Simulation summary

hydroxylated wurtzite ZnO(0001) (5.6 bridging OH per nm²) with adsorbed TaCl₅, molecular adsorbate, areal density 0.92 nm⁻²; r2SCAN+rVV10 (remark: the slab has an unscreened polarization field; at best metastable, as a reacted form is lower in r2SCAN+rVV10; a bond of the surface opens); shortest Cl_ads–Zn_surf bond distance 2.35 angstrom; shortest Ta_ads–O_surf bond distance 1.81 angstrom; largest Δr(Ta–Cl) upon adsorption 0.278 angstrom
a-In–Ga–Zn–O with cation ratio In:Ga:Zn = 1:1:4, O atom (bonded to 2 In and 2 Zn; 3.35 Å from the defect) at an O vacancy (charge 0; the missing O was bonded to 1 In, 1 Ga and 2 Zn; nearest metals Ga at 1.6 Å, Zn at 1.7 Å, In at 2.1 Å, Zn at 2.6 Å and Ga at 3.3 Å); r²SCAN (remark: such values missed their lab check; a learned potential made the glass; the sign means little, as η is near 1); ¹⁷O QCC (C_Q) 2.23 MHz; quadrupole asymmetry parameter η 0.99
polar orthorhombic (Pca21) Hf₀.₂₅Zr₀.₇₅O₂ with Ba on 3.12% of the cation sites and compensating vacancies on 1.56% of the O sites, stress-free, one Zr₂₄Hf₇BaO₆₃ SQS, homogeneous ferroelectric reversal, oxygen shifting across the cation planes via the Pbcm phase; r²SCAN (remark: not checked against measurements); polarization reversal barrier 143.4 meV per formula unit; total energy change on polarization reversal with the dopant configuration frozen 0.5 meV per formula unit; spontaneous polarization Ps (half the switched charge along c) 65.0 μC cm⁻²
initially bare monoclinic HfO2(-111), then modified (O replaced by 2 F: 1.5 per nm²), recoil ejection of HfF from the surface, kick along the outward normal to the group HfF as a whole with ligands that it shared with its neighbours, which has 6 Hf-O and 1 F-Hf bonds to the surface and whose Hf lies 1.93 Å below the highest atom, 1.31 nm² cell at 0 K; r2SCAN molecular dynamics (remark: not checked against measurements; it passes close to another atom; the threshold for a recoil of one of its atoms alone could be quite different); minimum recoil energy for the Hf to leave as HfF₂O₂ 24.7 eV
amorphous Ga-Zn oxide (Ga:Zn = 1:2), O atom (bonded to 1 Ga and 2 Zn; 3.93 Å from the defect) at an O vacancy holding one H (charge -1; as H on metal; the missing O was bonded to 1 Ga and 3 Zn; nearest metals Ga at 1.8 Å, Zn at 2.1 Å, Zn at 2.2 Å, Zn at 2.8 Å and Zn at 3.2 Å); LAK on r2SCAN geometries (remark: such values missed their lab check; a learned potential made the glass; metals trap two of the electrons, and in HSE06 such forms are almost never as stable as charge +1); ¹⁷O QCC (C_Q) 3.58 MHz
Ir(MeCp)(cod) adsorbed on Ir(111) precovered with 5.6 CO per nm², 1.61 nm² cell, cod: 1,5-cyclooctadiene; rev-vdW-DF2; net atoms-in-molecules (AIM) charge of the adsorbate 0.50 e; adsorption-induced work function change -1.48 eV; highest unscaled harmonic adsorbate frequency ω_max 3155 cm⁻¹
gaseous NiH(iPr-amd), name: (N,N'-diisopropylacetamidinato)hydridonickel; binary-encounter-Bethe (BEB) theory on G0W0 levels//ωB97X-D3(BJ) (remark: not checked against measurements); Maxwell-averaged electron ionisation rate coefficient ⟨σv⟩ at Te = 2 eV 8.2e-16 m³/s; Maxwell-averaged electron ionisation rate coefficient ⟨σv⟩ at Te = 3 eV 5.9e-15 m³/s; Maxwell-averaged electron ionisation rate coefficient ⟨σv⟩ at Te = 5 eV 3.7e-14 m³/s; Maxwell-averaged electron ionisation rate coefficient ⟨σv⟩ at Te = 10 eV 1.9e-13 m³/s
a-In–Ga–Zn–O with cation ratio In:Ga:Zn = 1:4:1, Ga atom (neighbours O at 1.82, 1.86, 1.89 and 1.94 Å; nearest metal In at 3.01 Å; 1.73 Å from the defect) at an O vacancy (charge +2; the missing O was bonded to 3 Ga; nearest metals Ga at 1.7 Å, Ga at 2.3 Å, Ga at 2.3 Å, Ga at 3.4 Å and Ga at 3.6 Å); r2SCAN ΔSCF (remark: not checked against measurements; a learned potential made the glass; without the cell's charged background, about 0.2 eV higher per unit of positive charge); Ga 2p XPS binding energy shift vs. the mean over Ga atoms in the defect-free film 0.37 eV